Computed values

Task: estimate the PET-OMat-S (machine-learned potential) result for ZnIn₃Se₃S (space group Pm-3m, #221).
Answer: K0 50 GPa

Q: What does PET-MAD-S 1.6 (machine-learned potential) give for SrTaNb₂C₆ (space group Cm, #8)?
A: The K0 is 169 GPa.

Task: estimate the PET-OMAD-S (machine-learned potential) result for HfZr₂N₃ (space group Immm, #71).
Answer: K0 250 GPa

Task: estimate the PET-OMat-S (machine-learned potential) result for RuFe2Ni (space group P4/mmm).
Answer: K0 163 GPa

Task: estimate the PET-OMAD-S (machine-learned potential) result for In₆N₅As (space group R3, #146).
Answer: K0 109 GPa

Task: estimate the PET-OMat-S+D3(BJ) (machine-learned potential) result for W₃MoSe₄Te₄ (space group Pm, #6).
Answer: K0 50 GPa

Q: What does PBEsol give for In₂GaB₃Al₂P₈ (space group Pm, #6)?
A: The K0 is 98 GPa.

Q: What does PET-MAD-S 1.6 (machine-learned potential) give for vacancy-ordered double perovskite Rb₂PtI₆?
A: The K0 is 11 GPa.

Q: What does PBE+D3(BJ) give for BiSbSTe₂ (space group R3m, #160)?
A: The K0 is 39 GPa.

Task: estimate the revPBE+D3(BJ) result for CsKAgSbCl6 (space group F-43m).
Answer: K0 28 GPa

Task: estimate the PET-MAD-S 1.6 (machine-learned potential) result for AuSbTe2 (space group R3m).
Answer: K0 46 GPa

Q: What does SevenNet-l3i5 (machine-learned potential) give for RuCo₅Ni (space group Cm, #8)?
A: The K0 is 207 GPa.

Task: estimate the PET-OMat-S (machine-learned potential) result for Nb₂VB₃ (space group I4/mmm, #139).
Answer: K0 231 GPa

Task: estimate the Stillinger-Weber (force field) result for Cd₅SSe₂Te₂ (space group R3m, #160).
Answer: K0 49 GPa

Task: estimate the MACE-MPA-0 (machine-learned potential) result for CoPtSi₄ (space group R-3m, #166).
Answer: K0 164 GPa

Q: What does PBE give for GaAlNAs (space group P222₁, #17)?
A: The K0 is 98 GPa.